* InGaZnO4 (P2/m), complex formed by a missing O atom and a N substitutional on O, Ga and Zn ordered in rows, charge 0, spin 1/2, on the O site with 2 Ga and 2 Zn at a mean 1.99 Å and the O site with 2 Ga and 2 Zn at a mean 2.03 Å, about C1 symmetry, nucleus: In with 6 O at 2.15 to 2.23 Å, 3.64 Å from the atom with the most spin: r2SCAN on HSE06 geometries (remark: this charge is never the stable one) ¹¹⁵In nuclear quadrupole coupling constant 148 MHz, Voronoi spin population of the atom 0.005 electrons
* bixbyite In2O3 (Ia-3), Cr on In's site, charge +1, spin 1, on the In site with 6 O at a mean 2.19 Å, about C2 symmetry, nucleus: In with 6 O at 2.13 to 2.26 Å, 3.33 Å from the atom with the most spin, mean of 2 alike: DD-PBE0 on HSE06 geometries (remark: the sign means little, as η is near 1) ¹¹⁵In nuclear quadrupole coupling constant 96.8 MHz